First-principles data

Within PBEsol, B$_6$NP$_5$ (space group Pmm2) is found to have a computed E$_g$ (direct) of 0.749 eV.